Calculated properties

When GaInPSb (space group Pm, no. 6) is calculated with rev-vdW-DF2, the formation energy is -0.13 eV per atom.